Simulation summary

PBE0 predicts that RbNaMg2As2 [P4mm] has a bulk modulus B_0 of 23 GPa.
r²SCAN+D3(BJ) gives monoclinic lutetium disilicate [C2/m, no. 12] an E_f of -3.52 eV atom⁻¹.
HSE06 predicts that Pb4STe3 [C2/m] (+1.5% uniaxial strain along [010]) has a calculated E_g^dir of 1.131 eV.
PET-OMAD-S (machine-learned potential) gives tetragonal Ga2SiTe [I-42d, no. 122] an elastic stiffness constant C44 of 35.61 GPa, a Poisson's ratio (Hill) of 0.279, an aggregate compressional wave velocity V_P of 4.247 km s⁻¹, a v_t (polycrystal) of 2.350 km s⁻¹ and a Debye temperature from elastic constants of 265.2 K.
MS-PBEl gives monoclinic barium calcium niobium oxide Ba2CaNbO6 [C2/m, no. 12] (uniaxial strain ∥ [100]: -4.5%, transverse dimensions constant) an electronic density of states near the Fermi level (within about 0.2 eV) of 0.921 states/eV per atom.
HSE12 gives half-Heusler MgPtSb a V/N of 20.5 Å³ per atom.
r2SCAN predicts that rhombohedral ordered Sn0.375Si0.625 [R3m, no. 160] has a cell length a of 4.152 Å, a length of lattice vector c of 40.79 Å, a mass per unit volume of 4.061 g/cm3 and a mean distance to the closest neighbouring atom of 2.503 Å.
r2SCAN predicts that tetragonal W2MoPd intermetallic [P4/mmm, no. 123] has a lowest optical phonon frequency at Γ (imaginary shown as negative) of 118.3 cm-1.
MS1 gives trigonal C4Nb2SiTi [P3m1, no. 156] (under uniaxial strain of +1.6% in the [11-20] direction) a V/N of 13.0 Å³ per atom.
r2SCAN gives hexagonal NbWIr6 intermetallic [P-6m2, no. 187] a ρ_ab (phonon-limited, 300 K) of 16.28 μΩ cm, a phonon-limited electrical resistivity ρ_c at 300 K of 11.81 μΩ cm, an electron-phonon mass enhancement parameter λ of 0.318 and an electron mean free path at 300 K of 11.53 nm.
PBEsol gives YScGe2O7 [C2] (-2.4% biaxial strain in the (001) plane) a V/N of 12.7 Å³ per atom.
sX-LDA predicts that Hf2IrCu [Fm-3m] (on the lattice of Hf2FeCu) has a calculated band-gap energy of 0.00 eV.